DFT results

* the first transition state in the aqueous cleavage of the Si-N bond of Si(NH2)2(OH)-NH2 (a cluster model of silicon nitride) by HF with H3PO4, 3 further explicit waters, etchant at 1 mol/L, its parts already together, associative path; at this point: Si-F forms and H transfer: B3LYP-D4/C-PCM length of the Si–N bond to the leaving group 1.697 Å, imaginary frequency magnitude 151 1/cm, d(Si–F) of the forming bond 2.437 Å, angle between the forming bond and the leaving-group bond 81 degrees